* Mn₂CoSi₃ (P3): r²SCAN formation energy -0.37 eV/atom
* KTiCd₅ (P3m1): r²SCAN magnetic moment 0.00 μB/atom
* Sc₂GaAl (Fm-3m): r²SCAN density 4.10 g/cm³, energy above competing phases 68 meV/atom, cohesive energy 4.15 eV/atom, states at Fermi level 0.38 per eV per atom
* Pt₄Ge₅ (Pnma): r²SCAN magnetic moment 0.00 μB/atom
* Nb2NiPd9 (I4/mmm): GGA-PBEsol shear modulus 86 GPa, Young's modulus 229 GPa
* Ag₄Cu₅O₁₀ (P-1): r²SCAN formation energy -0.47 eV/atom
* ScHf₂TiGe₂ (P-4m2): r²SCAN density 8.82 g/cm³, energy above competing phases 72 meV/atom, cohesive energy 5.55 eV/atom, states at Fermi level 0.44 per eV per atom
* Li3Y2Fe5Te10 (C2/m): r²SCAN volume 25.0 Å³/atom
* Sr₅GeP₂ (P2₁/c): r²SCAN density 3.68 g/cm³, energy above competing phases 3 meV/atom, cohesive energy 3.48 eV/atom
* Mn₂ScWO₆ (P1): r2SCAN+U volume 11.5 Å³/atom
* GeRuO4 (P21/m): r²SCAN volume 9.9 Å³/atom
* La₃Mg₃PdGe₂ (P-62m), compare: mixture: BEEF-vdW formation energy in BEEF-vdW -0.684 eV per atom, spread of the formation energy over BEEF-vdW's ensemble 0.083 eV per atom, spread of the energy above the mixture of its competing phases 14 meV per atom, share of the ensemble in which it lies below the mixture of its competing phases 100 %
* stannite-type copper cobalt germanium sulfide: r²SCAN density 4.43 g/cm³, energy above competing phases -7 meV/atom, cohesive energy 3.97 eV/atom [experiment: density = 4.37 g/cm³ (tetragonal, X-ray density)]
* MgZnSe₂ (I-42d): HSE theoretical band gap 2.97 eV
* Ba₂(VO)₃(PF₆)F₁₂ (R32), start: r²SCAN: derived from DFT (r2SCAN) band gap of the r2SCAN run from which G0W0 starts 4.08 eV
* ScCr2As2 (P4/nmm): r2SCAN+rVV10 theoretical band gap 0.00 eV
* WRu₂₇Si₂₆ (Pm-3m): r²SCAN volume 12.5 Å³/atom
* HfZrO₂ (P-6): r²SCAN bulk modulus 217 GPa
* ditungsten pentoxide (P2/m): r2SCAN+U theoretical band gap 0.00 eV
* MnCu₃ (Pm-3m): r²SCAN formation energy 0.01 eV/atom
* ScSi₂O₆ (P3): r²SCAN formation energy -3.02 eV/atom
* Ca₃Sb (Cmcm): r²SCAN (remark: the magnetic order is undecided) largest atomic moment 0.11 μB, magnetisation 0.00 T
* Si3BP5 (Cm): r2SCAN+rVV10 volume 19.5 Å³/atom
* NiMo₂O₇ (I4₁/amd): r2SCAN+U+rVV10 density 4.03 g/cm³, energy above competing phases 297 meV/atom